DFT results

Within rSCAN, Cu2InGaSe4 [I-4] (remark: doubtful: it includes the strain energy of another functional's geometry) is found to have a formation energy per atom of -0.56 eV/atom.
W3GeSi5 [Fmm2] was studied in DFT (PBEsol) (remark: doubtful: it includes the strain energy of another functional's geometry), where its formation energy per atom equals -0.36 eV/atom.
Within PET-OMAD-S (machine-learned potential), TiNb7N8 [Cmmm] is found to have a formation energy per atom of -1.28 eV/atom.
Within DFT (PBEsol), In2GaAlS6 [R3] is found to have a formation energy per atom of -0.68 eV/atom.
Sn2SiC [P-6m2] was studied in rev-vdW-DF2, where its formation energy per atom equals 1.36 eV/atom.
Within DFT (PBE), TaVC [P3m1] is found to have a formation energy per atom of -0.53 eV/atom.
Ti6GaAl5 [C2/m] was studied in DFT (r2SCAN) (remark: doubtful: it includes the strain energy of another functional's geometry), where its formation energy per atom equals -0.47 eV/atom.
Within PET-OMat-S (machine-learned potential), HfMo2N3 [C2/m] is found to have a formation energy per atom of -0.79 eV/atom.